amorphous InGaZnO4 (cooled at 3 K/ps), O atom (of a hydroxyl; neighbours In at 2.17 Å (which has 6 O), In at 2.18 Å (6 O), In at 2.37 Å (4 O); H at 0.990 Å; 0.99 Å from the defect) at interstitial H (charge -1; as a hydroxyl; nearest metals Zn at 2.2 Å, In at 2.6 Å, Ga at 2.6 Å, In at 2.7 Å and In at 2.8 Å); DFT (r2SCAN) (remark: such values missed their lab check; a learned potential made the glass; metals trap two of the electrons, and in HSE06 such forms are almost never as stable as charge +1; includes a lasting rearrangement of the glass); nuclear quadrupole coupling constant C_Q of ¹⁷O -5.11 MHz; quadrupolar asymmetry 0.79